Q: What does PBEsol on HSE06 geometries give for the (Ti_Si + H_i) complex in beta-trisilicon tetranitride (charge -2, spin 1/2, about Cs symmetry, nucleus: N with 2 Si at 1.67 Å and 1 Ti at 1.93 Å, 1.93 Å from the atom with the most spin)?
A: The ¹⁴N isotropic hyperfine coupling constant is -3.14 MHz, the axial part b of the ¹⁴N hyperfine interaction (A∥ = a_iso + 2b) is -0.35 MHz, the ¹⁴N nuclear quadrupole coupling constant is 1.35 MHz and the net spin within the atom's Voronoi cell is 0.003 electrons.

Task: estimate the r2SCAN on HSE06 geometries result for the Si_N defect in aluminium nitride (charge +1, spin 1, about Cs symmetry, nucleus: N with 4 Al at 1.86 to 1.90 Å, 3.04 Å from the atom with the most spin, mean of 2 alike) (remark: in a test radical the isotropic part was over 25% off the all-electron value).
Answer: ¹⁴N isotropic hyperfine coupling constant 9.34 MHz and axial part b of the ¹⁴N hyperfine interaction (A∥ = a_iso + 2b) 2.37 MHz

Task: estimate the DD-PBE0 on HSE06 geometries result for the (F_N + Vac_Ga) complex in gallium mononitride (charge +1, spin 1, about Cs symmetry, nucleus: N with 3 Ga at 1.87 to 1.88 Å, 3.41 Å from the atom with the most spin) (remark: the ground state is unsure).
Answer: ¹⁴N isotropic hyperfine coupling constant 10.9 MHz, axial part b of the ¹⁴N hyperfine interaction (A∥ = a_iso + 2b) 4.17 MHz, ¹⁴N nuclear quadrupole coupling constant -0.71 MHz and net spin within the atom's Voronoi cell 0.175 electrons